crystal, symmetry, system, functional, remark, result
Ga2Se2Te, I41md, -, DFT-r2SCAN, -, bulk modulus B 26 GPa
Sn2Ge3SeTe4, R3m, -, DFT-PBEsol, -, elastic stiffness coefficient c33 54.08 GPa; elastic stiffness coefficient c44 36.81 GPa; Voigt-Reuss-Hill Poisson ratio ν_VRH 0.226; longitudinal wave velocity of the polycrystalline aggregate 3.582 km s⁻¹; S-wave velocity of the polycrystalline material 2.131 km s⁻¹; Debye characteristic temperature from elastic data 233.6 K
BaCaO2, Pnma, "(010) facet, film 9.2 angstroms in thickness", DFT-r2SCAN, -, conduction band minimum below the vacuum level 0.8 eV
CaMg2Y3, P4/mmm, -, DFT-HSE06, doubtful: it includes the strain energy of another functional's geometry, ΔEf -0.1 eV per atom
InGa5Sb6, R3, -, DFT-r2SCAN, -, cell parameter a 7.569 Å; c-axis length 21.63 Å
Zr5BN4, I4/m, -, r2SCAN+D3(BJ)-ATM, -, average DOS within approximately ±0.4 eV of the Fermi level 0.267 states/eV per atom
Mg5STe2Se2, Cm, -, DFT-PBEsol, -, me* 0.19 m_0
Hf5Rh4Zn, P4/mmm, "(101) facet, film 12.9 angstroms in thickness", DFT-HSE06, doubtful: it includes the strain energy of another functional's geometry, surface energy 2.2 J/m2
Hf4InC2Sb, P-6m2, "(11-20) facet, film 6.7 angstroms in thickness", HSEsol, -, average DOS within approximately ±0.2 eV of the Fermi level 0.354 states/eV per atom
Cu2STe, I-42d, "S_Te^0, 32 atoms per supercell, pure elements as reference", DFT-r2SCAN, -, formation enthalpy -0.3 eV
KTlCl2, R3m, "(11-20) facet, film 8.7 angstroms in thickness", DFT-r2SCAN, -, calculated smallest direct gap 4.277 eV
VCu2, P6/mmm, "(11-20) surface, 8.3 Å film", DFT-PBEsol, -, work function Φ 5.1 eV